DFT results

crystal, symmetry, system, theory, result, measured
ferroelectric LN, R3c, -, HSE06 hybrid DFT, calculated largest eigenvalue gap in the neighborhood of the Fermi level 5.036 eV; calculated highest occupied to lowest unoccupied eigenvalue gap 5.036 eV, "optical gap = 3.78 eV (ferroelectric, direct, optical absorption)"
yttrium scandium oxide (YSc2O4), Cmcm, "neutral Sc on the Y site (ScY), supercell of 42 atoms", r2SCAN+D3(BJ)-ATM, density of electronic states g(E) within roughly 0.4 eV on either side of the Fermi level 0.234 states/eV per atom, -